amorphous Ga-Zn oxide (Ga:Zn = 2:1), O atom (bonded to 1 Ga and 2 Zn; 2.79 Å from the defect) at an O vacancy holding one H (charge +1; as H on metal; the missing O was bonded to 2 Ga and 2 Zn; nearest metals Ga at 1.7 Å, Ga at 2.2 Å, Zn at 2.5 Å, Zn at 2.5 Å and Zn at 2.9 Å); DFT (r2SCAN) (remark: not checked against measurements; a learned potential made the glass; without the cell's charged background, about 0.2 eV higher per unit of positive charge; with the core hole its sign may differ); initial-state O 1s binding-energy shift (relative to its element's mean in the defect-free film) -0.05 eV; initial-state O 1s binding-energy shift (relative to the same atom without the defect) 0.28 eV